Q: What does DFT (r2SCAN) give for NaCs2PO4 (P2_1/m)?
A: The magnetization M is 0.00 μB/atom.

Q: What does r2SCAN+rVV10 give for AlNaSiTe4 (I-4)?
A: The magnetization M is 0.00 μB/atom.

Q: What does r2SCANh give for CsCuS2 (Cmcm)?
A: The magnetization M is 0.00 μB/atom.

Task: estimate the r2SCAN+rVV10 result for Ti2ScB2O2 (R-3m).
Answer: magnetization M 0.00 μB/atom

Task: estimate the DFT (r2SCAN) result for NaZn13-type Cu13Ba.
Answer: magnetization M 0.00 μB/atom

Q: What does DFT (r2SCAN) give for PdCaH (P4/mmm)?
A: The magnetization M is 0.00 μB/atom.

Q: What does r2SCAN+rVV10 give for PdSeBr2 (P-1)?
A: The magnetization M is 0.00 μB/atom.

Task: estimate the r2SCAN+rVV10 result for TlLiSb2 (Pmmm).
Answer: magnetization M 0.00 μB/atom

Q: What does hybrid DFT (HSE06) give for HgRbGeF6 (I4/mmm)?
A: The magnetization M is 0.00 μB/atom.

Q: What does DFT (r2SCAN) give for ZrSc3Sb2 (I4/mmm) (remark: the magnetic order is undecided)?
A: The magnetization M is 0.06 μB/atom.

Task: estimate the r2SCAN+rVV10 result for Li2TeI6 (R-3).
Answer: magnetization M 0.00 μB/atom

Task: estimate the DFT-PBEsol result for Ru2CaAs2 (I4/mmm).
Answer: magnetization M 0.00 μB/atom

Q: What does DFT (r2SCAN) give for NiSrP (P-6m2)?
A: The magnetization M is 0.00 μB/atom.

Q: What does DFT (r2SCAN) give for ReInNa2O6 (P2_1/c)?
A: The magnetization M is 0.00 μB/atom.

Task: estimate the DFT (r2SCAN) result for TbTl (Cmcm) (remark: 4f moments left out).
Answer: magnetization M 0.00 μB/atom

Q: What does DFT (r2SCAN) give for Cd2MgCa2 (P4/mbm)?
A: The magnetization M is 0.00 μB/atom.

Q: What does DFT (r2SCAN) give for Al3CuMg3Si2 (P3m1)?
A: The magnetization M is 0.00 μB/atom.

Task: estimate the DFT (r2SCAN) result for Os3NaO9 (P-3m1).
Answer: magnetization M 0.00 μB/atom

Task: estimate the DFT (r2SCAN) result for TaNbB2O8 (I-4m2).
Answer: magnetization M 0.00 μB/atom

Q: What does DFT (r2SCAN) give for Mn2CaAs2 (P6_3/mmc)?
A: The magnetization M is 0.00 μB/atom.

Task: estimate the vdW-DF3-opt2 result for ZrI2 (Pmn2_1).
Answer: magnetization M 0.00 μB/atom

Q: What does r2SCAN+rVV10 give for ZnGeAs2 (Pna2_1)?
A: The magnetization M is 0.00 μB/atom.

Q: What does r2SCAN+rVV10 give for CuTlSe (P4/nmm)?
A: The magnetization M is 0.00 μB/atom.

Q: What does DFT (r2SCAN) give for antiperovskite TlY3C (Pm-3m)?
A: The magnetization M is 0.00 μB/atom.

Q: What does DFT (r2SCAN) give for Ni2Fe3Th (P6/mmm)?
A: The magnetization M is 1.35 μB/atom.

Q: What does r2SCAN+D4 give for GaOF (Pnma)?
A: The magnetization M is 0.00 μB/atom.

Q: What does DFT-PBE give for MoTi3C4 (I4/mmm)?
A: The magnetization M is 0.00 μB/atom.

Task: estimate the DFT (r2SCAN) result for ZnCa2PN (P4/mmm).
Answer: magnetization M 0.00 μB/atom

Task: estimate the DFT (r2SCAN) result for MgB2O4 (R-3).
Answer: magnetization M 0.00 μB/atom

Q: What does optB86b-vdW give for SnO (Pmc21)?
A: The magnetization M is 0.00 μB/atom.

Q: What does r2SCAN+rVV10 give for LiKTe (P4/nmm)?
A: The magnetization M is 0.00 μB/atom.

Q: What does DFT (r2SCAN) give for HfCeO4 (P2_1)?
A: The magnetization M is 0.00 μB/atom.